DFT results

Within an independent-particle absorption spectrum with spin-orbit coupling (PBE, with HSE06's shift), anti-CdCl2-type Cs2O (gap: HSE06, wavelength: 589, thickness: 500) is found to have a computed absorption onset relative to the band gap with spin–orbit coupling of 0.68 eV, a variation of the optical absorption onset with polarisation (SOC included) of 0.32 eV, an absorption coefficient α at λ = 589 nm (SOC included) of 0.00 per μm, an upper limit of solar power conversion efficiency (PCE) for a 500 nm film with SOC included of 3.9 %, a refractive index n at 589 nm (with SOC) of 2.20 and an optical birefringence at λ = 589 nm with spin-orbit interaction of 0.009.